formula & symmetry & system & theory & remark & result \\
\hline
Cu2BeSnSe4 & I-4 & electron self-trapping & DFT (r2SCAN) & no self-trapped carrier was found & stabilisation energy of the self-trapped state 0.00 eV \\
ThNBr & P4/nmm & electron self-trapping & r2SCAN+rVV10 & no self-trapped carrier was found & stabilisation energy of the self-trapped state 0.00 eV \\
rock salt BaS & Fm-3m & hole trapped by its own lattice distortion & r2SCAN+rVV10 & - & stabilisation energy of the self-trapped state 0.05 eV; energy level above the valence band maximum 0.60 eV; structural distortion energy ΔE_dist 0.55 eV \\
RhGeTe3 & R-3 & electron self-trapping & r2SCAN+rVV10 & no self-trapped carrier was found & stabilisation energy of the self-trapped state 0.00 eV \\
Li4WO5 & P-1 & self-trapped electron & DFT (r2SCAN) & - & stabilisation energy of the self-trapped state 0.86 eV; energy level below the conduction band minimum 2.22 eV; structural distortion energy ΔE_dist 1.36 eV \\
beta-PbO & Pbcm & self-trapped hole & r2SCAN+rVV10 & - & stabilisation energy of the self-trapped state 0.28 eV; energy level above the valence band maximum 0.96 eV; structural distortion energy ΔE_dist 0.68 eV; barrier height for site-to-site hopping 0.07 eV \\
K2Te & Fm-3m & self-trapped hole & r2SCAN+rVV10 & - & stabilisation energy of the self-trapped state 0.30 eV; energy level above the valence band maximum 0.71 eV; structural distortion energy ΔE_dist 0.41 eV; barrier height for site-to-site hopping 0.06 eV \\
AgAlSiSe4 & I-4 & hole trapped by its own lattice distortion & r2SCAN+rVV10 & no self-trapped carrier was found & stabilisation energy of the self-trapped state 0.00 eV \\
ordered MgTe0.5S0.5 & P3m1 & hole trapped by its own lattice distortion & r2SCAN+rVV10 & no self-trapped carrier was found & stabilisation energy of the self-trapped state 0.00 eV \\
BaB2Se4 & Cccm & electron self-trapping & r2SCAN+rVV10 & no self-trapped carrier was found & stabilisation energy of the self-trapped state 0.00 eV \\
DyNbO4 & I41/a & hole trapped by its own lattice distortion & DFT (r2SCAN) & - & stabilisation energy of the self-trapped state 0.39 eV; energy level above the valence band maximum 1.42 eV; structural distortion energy ΔE_dist 1.03 eV; barrier height for site-to-site hopping 0.11 eV \\
Nd(SO4)(OH) & P21/c & hole trapped by its own lattice distortion & DFT (r2SCAN) & - & stabilisation energy of the self-trapped state 1.08 eV; energy level above the valence band maximum 3.02 eV; structural distortion energy ΔE_dist 1.94 eV \\
CaGeO3 & P-1 & hole trapped by its own lattice distortion & DFT (r2SCAN) & - & stabilisation energy of the self-trapped state 1.03 eV; energy level above the valence band maximum 2.88 eV; structural distortion energy ΔE_dist 1.85 eV \\
marcasite-type FeSe2 & Pnnm & hole trapped by its own lattice distortion & DFT (r2SCAN) & no self-trapped carrier was found & stabilisation energy of the self-trapped state 0.00 eV \\
Li6NBr3 & Ibca & hole trapped by its own lattice distortion & DFT (r2SCAN) & - & stabilisation energy of the self-trapped state 0.74 eV; energy level above the valence band maximum 1.56 eV; structural distortion energy ΔE_dist 0.82 eV; barrier height for site-to-site hopping 0.24 eV \\
C7H14ClN10NdO6 & P-1 & self-trapped hole & r2SCAN+rVV10 & - & stabilisation energy of the self-trapped state 0.83 eV; energy level above the valence band maximum 2.28 eV; structural distortion energy ΔE_dist 1.45 eV \\
zinc blende GaSb & - & electron self-trapping & r2SCAN+rVV10 & no self-trapped carrier was found & stabilisation energy of the self-trapped state 0.00 eV \\
Ag2Ga2Se3S & C2 & electron self-trapping & DFT (r2SCAN) & no self-trapped carrier was found & stabilisation energy of the self-trapped state 0.00 eV \\
bulk Janus 2H-MoSeS & - & electron self-trapping & r2SCAN+rVV10 & no self-trapped carrier was found & stabilisation energy of the self-trapped state 0.00 eV \\
Sc3GaTe6 & Cmc21 & electron self-trapping & r2SCAN+rVV10 & no self-trapped carrier was found & stabilisation energy of the self-trapped state 0.00 eV \\
GeS & P21/m & electron self-trapping & r2SCAN+rVV10 & The perfect crystal gains by a distortion that a defect or a carrier set off in another calculation, so it is probably unstable at 0 K, and these numbers are for the undistorted form; no self-trapped carrier was found & stabilisation energy of the self-trapped state 0.00 eV \\
Cu2ZnSiS4 & Pmn21 & self-trapped hole & DFT (r2SCAN) & no self-trapped carrier was found & stabilisation energy of the self-trapped state 0.00 eV \\
AgNiSbS3 & P212121 & hole trapped by its own lattice distortion & DFT (r2SCAN) & no self-trapped carrier was found & stabilisation energy of the self-trapped state 0.00 eV \\
BiSiSe3 & R-3 & self-trapped electron & r2SCAN+rVV10 & no self-trapped carrier was found & stabilisation energy of the self-trapped state 0.00 eV \\
SrSnF6 & Fm-3m & hole trapped by its own lattice distortion & DFT (r2SCAN) & - & stabilisation energy of the self-trapped state 1.79 eV; energy level above the valence band maximum 4.66 eV; structural distortion energy ΔE_dist 2.87 eV \\
LiAsF6 & R-3 & hole trapped by its own lattice distortion & DFT (r2SCAN) & - & stabilisation energy of the self-trapped state 1.85 eV; energy level above the valence band maximum 4.66 eV; structural distortion energy ΔE_dist 2.81 eV; barrier height for site-to-site hopping 0.19 eV \\
CdBeS2 & Pna21 & hole trapped by its own lattice distortion & DFT (r2SCAN) & no self-trapped carrier was found & stabilisation energy of the self-trapped state 0.00 eV \\
K3OI & Pm-3m & self-trapped electron & r2SCAN+rVV10 & no self-trapped carrier was found & stabilisation energy of the self-trapped state 0.00 eV \\
Bi3Al5O12 & Ia-3d & electron self-trapping & DFT (r2SCAN) & - & stabilisation energy of the self-trapped state 0.66 eV; energy level below the conduction band minimum 1.89 eV; structural distortion energy ΔE_dist 1.23 eV; barrier height for site-to-site hopping 0.14 eV \\
ordered Ga0.75Al0.25Sb & P-43m & hole trapped by its own lattice distortion & r2SCAN+rVV10 & no self-trapped carrier was found & stabilisation energy of the self-trapped state 0.00 eV \\
BaCu6Ge2S8 & Pbcm & hole trapped by its own lattice distortion & DFT (r2SCAN) & no self-trapped carrier was found & stabilisation energy of the self-trapped state 0.00 eV \\
Sc2SeS2 & Immm & electron self-trapping & DFT (r2SCAN) & no self-trapped carrier was found & stabilisation energy of the self-trapped state 0.00 eV \\